Computed values

a MgS2(11-20) slab (R-3m) (15.9 Å slab) was studied in DFT-PBE, where its γ_surf equals 0.56 J/m^2.